Simulation summary

amorphous Sb57Se43 by r2SCAN+rVV10 (remark: a learned potential made the glass) -> volumetric mass density 5.586 g/cc, Young's modulus (Y) 24.6 GPa, average number of nearest neighbors per atom 2.74, average bond length d_avg 2.739 Å, formation energy -0.0837 eV/atom
amorphous Nb₀.₅₃Ga₀.₃₃Ti₀.₁₄O₂.₁ by r2SCAN+rVV10 (remark: a learned potential made the glass) -> volumetric mass density 4.462 g/cc, Young's modulus (Y) 78.7 GPa, cation coordination number (mean) 5.23, average bond length d_avg 1.932 Å, formation energy -2.66 eV/atom
amorphous Zr₀.₈₄Sc₀.₁₆O₁.₉₂ by r2SCAN+rVV10 (remark: a learned potential made the glass) -> volumetric mass density 5.315 g/cc, Young's modulus (Y) 136 GPa, cation coordination number (mean) 6.44, average bond length d_avg 2.130 Å, formation energy -3.68 eV/atom
amorphous Ge₂₄Sb₂₅Te₅₁ by r2SCAN+rVV10 (remark: a learned potential made the glass) -> volumetric mass density 5.718 g/cc, Young's modulus (Y) 24.6 GPa, average number of nearest neighbors per atom 2.81, average bond length d_avg 2.801 Å, formation energy 0.0450 eV/atom
amorphous Zr₀.₄₉Hf₀.₂₇La₀.₂₄O₁.₈₈ by r2SCAN+rVV10 (remark: a learned potential made the glass) -> volumetric mass density 6.792 g/cc, Young's modulus (Y) 122 GPa, cation coordination number (mean) 6.70, average bond length d_avg 2.230 Å, formation energy -3.73 eV/atom
amorphous SiOxNy (N/(N+O) = 0.25) by r2SCAN+rVV10 (remark: a learned potential made the glass) -> volumetric mass density 2.400 g/cc, Young's modulus (Y) 94.4 GPa, cation coordination number (mean) 3.98, average bond length d_avg 1.661 Å, formation energy -2.37 eV/atom
amorphous Ta₀.₆₆Zr₀.₂Lu₀.₁₄O₂.₂₆ by r2SCAN+rVV10 (remark: a learned potential made the glass) -> volumetric mass density 7.559 g/cc, Young's modulus (Y) 103 GPa, cation coordination number (mean) 6.04, average bond length d_avg 2.052 Å, formation energy -3.25 eV/atom
amorphous As₂₄Ge₅Sb₅Se₆₆ by r2SCAN+rVV10 (remark: a learned potential made the glass) -> volumetric mass density 4.458 g/cc, Young's modulus (Y) 14.6 GPa, average number of nearest neighbors per atom 2.40, average bond length d_avg 2.438 Å, formation energy -0.0745 eV/atom
amorphous Si₀.₇Mg₀.₃OxNy (N/(N+O) = 0.6) by r2SCAN+rVV10 (remark: a learned potential made the glass) -> volumetric mass density 2.896 g/cc, Young's modulus (Y) 169 GPa, cation coordination number (mean) 4.23, average bond length d_avg 1.839 Å, formation energy -1.83 eV/atom
amorphous Al₁₈B₂₂Fe₆₀ by r2SCAN (remark: a learned potential made the glass) -> volumetric mass density 6.285 g/cc, average number of nearest neighbors per atom 12.0, average bond length d_avg 2.474 Å, formation energy -0.0528 eV/atom
amorphous Ti₀.₅La₀.₄₂Hf₀.₀₈O₁.₇₉ by r2SCAN+rVV10 (remark: a learned potential made the glass) -> volumetric mass density 5.498 g/cc, Young's modulus (Y) 101 GPa, cation coordination number (mean) 6.36, average bond length d_avg 2.232 Å, formation energy -3.59 eV/atom
amorphous Al₀.₄₄Hf₀.₂₄Si₀.₂₁Y₀.₁₁OxNy (N/(N+O) = 0.16) by r2SCAN+rVV10 (remark: a learned potential made the glass) -> volumetric mass density 5.085 g/cc, Young's modulus (Y) 144 GPa, cation coordination number (mean) 4.95, average bond length d_avg 1.949 Å, formation energy -3.02 eV/atom
amorphous Co73Zr13C7Fe7 by r2SCAN (remark: a learned potential made the glass) -> volumetric mass density 8.171 g/cc, average number of nearest neighbors per atom 12.0, average bond length d_avg 2.573 Å, formation energy 0.0475 eV/atom
amorphous Ga₀.₆₅Ge₀.₁₆W₀.₁₂Mg₀.₀₇O₁.₇₂₅ by r2SCAN+rVV10 (remark: a learned potential made the glass) -> volumetric mass density 5.094 g/cc, Young's modulus (Y) 89.5 GPa, cation coordination number (mean) 4.69, average bond length d_avg 1.881 Å, formation energy -2.04 eV/atom
amorphous Si₀.₆₁Mg₀.₃₉O₁.₆₁ by a learned potential -> volumetric mass density 2.510 g/cc, number density (ρN) 75.35 atoms/nm³, mean coordination number (CN) of cations 4.274
amorphous Si₀.₄₉Al₀.₂₉Ca₀.₂₂O₁.₆₃₅ by r2SCAN+rVV10 (remark: a learned potential made the glass) -> volumetric mass density 2.655 g/cc, Young's modulus (Y) 80.3 GPa, cation coordination number (mean) 4.54, average bond length d_avg 1.900 Å, formation energy -3.15 eV/atom